Simulation summary

Crystal  Space group  Case  Theory  Mean in-plane tensile surface stress [N/m]
orthorhombic WNbB3(010)  Cmcm, orthorhombic  terminated by W over B  r2SCAN  3.4